Compound, Case, Functional, Lowest Hirshfeld spin on a single terminal H at the Ta centre, Highest Hirshfeld spin population ρ_spin of an individual monatomic H ligand on the central Ta
gaseous Ta(NEt)H3⁻, "doublet, anion of: (ethylimido)trihydridotantalum", ωB97X-D3(BJ), 0.01, 0.04